First-principles data

rhombohedral zinc rhenium fluoride (ZnReF6) (R-3), (11-20) facet, slab thickness = 5.2 Å / r2SCAN / calculated band gap Eg: 2.08 eV
monoclinic Hf-Ti-In compound Hf2Ti4In3 (C2/m) / HSE06 / near-Fermi-level density of states (DOS, window half-width ≈ 0.4 eV): 0.551 states/eV per atom